Computed values

At the rev-vdW-DF2 level, the band of the antisymmetric Mo-Cl stretch of Cl bonded to Mo (mixed with the skeletal bend at Mo bonded to two Cl, N and two O; one mode per cell) at the reacting site after the step O-MoOCl3* + NH3 → O-MoOCl2(NH2)* + HCl (earlier: MoOCl4 binds at O-H and loses Cl as HCl) on α-cristobalite SiO2(101) slab bearing 4.9 single silanols (≡Si-OH) per square nanometer of surface (1.6 nm² per periodic cell) (remark: such values missed their lab check in r2SCAN+rVV10; the product may have lower forms; less sure, as it couples to atoms that were held) shows a harmonic wavenumber of 297 cm-1.